At the r2SCAN+rVV10 level, changchengite (BiIrS) (temperature: 300) shows a lattice thermal conductivity along c at 300 K by the Boltzmann equation in r2SCAN of 18.53 W/(m K).

According to G₀W₀@r2SCAN, TiTaMo (space group C2/m) has a lifetime of electrons at 2 eV by G0W0 of 6.3 fs, an inelastic mean free path of electrons at 2 eV by G0W0 of 2.7 nm, an inelastic mean free path of electrons at 5 eV by G0W0 of 0.6 nm, a lifetime of holes at 2 eV by G0W0 of 4.0 fs and an inelastic mean free path of holes at 2 eV by G0W0 of 0.9 nm.

At the r2SCAN level, the (221) surface of Zn4Ga3B3O13 (space group P-43n) (remark: may be polar) shows a surface energy of 1.39 J/m².

At the r2SCAN level, Nd2InN3 (space group Pnma) (remark: 4f moments left out) shows a magnetic moment of 0.00 μB per atom.

According to r2SCAN, calcium metaborate (CaB2O4) (space group C2/c) has a shear modulus of 40 GPa and a Young's modulus of 104 GPa.

According to r2SCAN's bands fitted to HSE06's (with spin-orbit coupling), Zn2AuInSn2Te8 (space group P-4) (temperature: 600, bands: hse06, carriers: electrons, doping: 19) has a band gap of the bands used, in HSE06 with spin-orbit coupling of 0.70 eV.

According to r2SCAN, ScTi5N6 (space group C2/m) has a volume of 9.7 Å³ per atom.

According to r2SCAN, ThCu2Si2 (space group I4/mmm) has a magnetic moment of 0.00 μB per atom.